First-principles data

CH3O adsorbed on Ru(0001) precovered with 2.9 tmm per nm² (1.02 nm² cell, tmm: trimethylenemethane) was studied in r²SCAN+rVV10//rev-vdW-DF2 (remark: the same calculation in rev-vdW-DF2 missed its lab check on clean surfaces), where its formation energy (against CH4(g), H2O(g) and H2(g)) equals 0.78 eV and its change in adsorption energy from the clean surface (positive if weaker) equals 0.46 eV.